Formula, Method, Remark, Result
one Pd atom on substrate-free monolayer 1H-MoSe₂ with one vacant Mo site, RPBE on r2SCAN+rVV10 geometries, not checked against measurements; leaving the opening costs more, penetration barrier through the sheet from the landing site 0.06 eV
"single Na atom on free-standing monolayer 1H-WS₂ with a V_WS3 vacancy complex (one W and three neighbouring S, cut from the upper face)", RPBE on r2SCAN+rVV10 geometries, not checked against measurements, "crossing barrier from the upper face to the lower face, with the landed adatom as initial state 1.70 eV; through-layer migration barrier for an atom landing on the lower face, relative to its landing site 1.70 eV"
single Ni atom on unsupported pristine single-layer graphene at 2% equibiaxial tensile strain, rev-vdW-DF2 on r2SCAN+rVV10 geometries, not checked against measurements, penetration barrier through the sheet from the landing site 7.03 eV
one Na atom on free-standing monolayer 1H-MoS2 with three empty S columns about one ring, rev-vdW-DF2 on r2SCAN+rVV10 geometries, not checked against measurements, penetration barrier through the sheet from the landing site 4.36 eV
"one Na atom on free-standing monolayer h-BN with a 21.8° tilt boundary of pentagons and heptagons, with B-B bonds", r2SCAN+rVV10, not checked against measurements, "crossing barrier from the upper face to the lower face, with the landed adatom as initial state 5.88 eV; through-layer migration barrier for an atom landing on the lower face, relative to its landing site 5.68 eV"
"one Zn atom on free-standing monolayer 1T-SnS2 with two S vacancies, one in each face and as close as they can be", rev-vdW-DF2 on r2SCAN+rVV10 geometries, not checked against measurements, penetration barrier through the sheet from the landing site 0.69 eV
one Pb atom on substrate-free monolayer 1H-TaS₂ with one vacant Ta site, rev-vdW-DF2, not checked against measurements, penetration barrier through the sheet from the landing site 0.90 eV
"one Co atom on free-standing monolayer 1T-ZrS2 with two S vacancies, one in each face and as close as they can be", HSE06+rVV10 on r2SCAN+rVV10 geometries, not checked against measurements; the empty opening is metastable, penetration barrier through the sheet from the landing site 1.42 eV
"lone platinum atom on a free-standing one-layer 1T-TiS₂ membrane with two S vacancies, one in each face and as near each other as possible", rev-vdW-DF2 on r2SCAN+rVV10 geometries, not checked against measurements; the empty opening is metastable, penetration barrier through the sheet from the landing site 0.82 eV
one Cu atom on substrate-free monolayer 1H-MoSe₂ with one vacant Mo site, r2SCAN+rVV10, not checked against measurements; leaving the opening costs more, penetration barrier through the sheet from the landing site 0.08 eV; through-plane migration barrier across the sheet from the deepest site 0.22 eV
one Re atom on free-standing graphene with a six-atom hole (one ring) whose 6 rim atoms each carry one F, RPBE on r2SCAN+rVV10 geometries, not checked against measurements; a trap on the path costs more to leave, penetration barrier through the sheet from the landing site 1.08 eV
"Li adatom on free-standing single-layer 1H-MoS₂ under 4% biaxial tensile strain, with one S vacancy in the top face and one in the bottom face as close as possible", HSE06+rVV10 on r2SCAN+rVV10 geometries, not checked against measurements, penetration barrier through the sheet from the landing site 1.76 eV